Calculated properties

Q: What does TASK give for a Si vacancy near the SiO$_{2}$/4H-SiC(11$\bar{2}$0) interface (6.8 Å into the 4H-SiC from interface 1, at a site bonded to 4 C) (remark: one site in one model; the same calculation in HSE06 missed its lab check)?
A: The -1/-2 CTL referenced to the 4H-SiC VBM is 2.05 eV and the -2/-3 CTL referenced to the 4H-SiC VBM is 2.52 eV.